Formula & Space group & Functional & Density of states within about 0.2 eV of the Fermi energy [states/eV per atom] & Average band velocity magnitude at E$_F$ [10⁵ m/s] \\
\hline
ReCoNiAl & No. 99 & DFT-PBEsol & 0.777 & 2.665 \\